At the HSE06 hybrid DFT level, CdBe4S3Te2 (space group Imm2) (+1.12% shear strain between [001] and [100]) shows an average nearest-neighbor distance of 2.248 angstrom, a minimum distance from Cd to its nearest neighbors of 2.525 angstrom and a d_max from Cd to its first coordination shell of 2.765 angstrom. According to MS0, Ce2GeBr2 (space group P-3m1) has an average DOS within approximately ±0.2 eV of the Fermi level of 0.809 states/eV per atom, a near-EF spin polarization of 98.22 % and a maximum atom-resolved spin moment of 0.901 Bohr magnetons. According to SevenNet-0 (machine-learned potential), La6In2SnGe (space group F222) has a mean atomic volume of 32.0 Å³/atom. At the r2SCAN meta-GGA level, MnRhNiZn (space group Pmmm) shows a formation energy of -0.36 eV/atom. At the r2SCAN0 level, ordered Cd0.5Hg0.25Zn0.25Se (space group Imm2) shows a theoretical electronic band gap of 1.97 eV. According to r2SCAN meta-GGA, TlIF6 (space group R-3m) has a hole effective mass mh* harmonically averaged over directions of 4.215 mₑ. At the r2SCAN meta-GGA level, Ti2NbCo6Ni3 (space group R3m) shows a mean atomic volume of 11.4 Å³/atom. According to r2SCANh, Hf2SnS4Se2 (space group P3m1) (+1.5% biaxial strain in the (0001) plane) has a theoretical minimum direct energy gap of 2.262 eV and a median optical transition energy of 5.784 eV. According to GGA-PBEsol, AgBiS (space group P1) (at 4 GPa) has a d_max from Ag to its first coordination shell of 2.641 angstrom and a relative change in volume ΔV/V0 of -7.623 %. According to GGA-PBEsol, Mn3Co4Pt (space group P-4m2) (+1.5% shear strain between [100] and [001]) (remark: doubtful) has an average DOS within approximately ±0.2 eV of the Fermi level of 1.067 states/eV per atom, a near-EF spin polarization of -42.03 %, a strain-induced change in total energy of 1.377 meV atom⁻¹ and a σ_shear of 2.599 GPa. According to MACE-MPA-0 (machine-learned potential), GdSH (space group P-6m2) has a formation energy of -1.57 eV/atom. According to GGA-PBEsol, Sr3Ca3HfO8 (space group C2/m) (+2% uniaxial strain along [001]) (remark: doubtful) has a hole effective mass mh* harmonically averaged over directions of 1.135 mₑ.